Computed values

With hybrid DFT (HSE06), we obtain for LuCu<sub>3</sub>Se<sub>2</sub>I<sub>2</sub> (space group R3m) a formation enthalpy of -0.9 eV atom⁻¹.

With r²SCAN+rVV10, we obtain for LiYSe<sub>2</sub> (space group P3m1) a formation enthalpy of -1.9 eV atom⁻¹.

With DFT (r2SCAN), we obtain for TlPb<sub>5</sub>S<sub>6</sub> (space group C2/m) a formation enthalpy of -0.6 eV atom⁻¹.

Calculations on SrMgSi (space group P63/mmc) with DFT (LDA) yield a formation enthalpy of -0.4 eV atom⁻¹.

Calculations on RbNaTe (space group Pnma) with r²SCAN+rVV10 yield a formation enthalpy of -1.2 eV atom⁻¹.

Calculations on 1H-CaAlSi with DFT (r2SCAN) yield a formation enthalpy of -0.4 eV atom⁻¹.

With DFT (r2SCAN), we obtain for Na<sub>2</sub>TlAuO<sub>2</sub> (space group Pnnm) a formation enthalpy of -1.0 eV atom⁻¹.

With HSE06+D3, we obtain for Bi<sub>2</sub>S<sub>2</sub>IBr (space group P2/c) a formation enthalpy of -0.5 eV atom⁻¹.

With DFT (r2SCAN), we obtain for Zr<sub>3</sub>CdN (space group Pm-3m) a formation enthalpy of -0.9 eV atom⁻¹.

Calculations on CaPb<sub>2</sub>As<sub>2</sub> (space group R-3m) with r²SCAN+rVV10 yield a formation enthalpy of -0.7 eV atom⁻¹.

Calculations on GeAsSe (space group C2/m) with r²SCAN+D4 yield a formation enthalpy of -0.2 eV atom⁻¹.

Calculations on LaCuSb<sub>2</sub> (space group P4/nmm) with DFT (r2SCAN) yield a formation enthalpy of -0.8 eV atom⁻¹.

Calculations on NaCa<sub>2</sub>N (space group P-3m1) with DFT (r2SCAN) yield a formation enthalpy of -0.7 eV atom⁻¹.

With DFT (PBEsol), we obtain for Sr4NiPd (space group Pmc21) a formation enthalpy of -0.2 eV atom⁻¹.

With DFT (r2SCAN), we obtain for Pd<sub>5</sub>B<sub>2</sub> (space group C2/c) a formation enthalpy of -0.3 eV atom⁻¹. Measurements on Pd5B2 (C2/c) find a formation enthalpy of -0.2655 eV/atom (Mn5C2 type).

Calculations on alpha-CuAlCl<sub>4</sub> with r²SCAN+D4 yield a formation enthalpy of -1.4 eV atom⁻¹.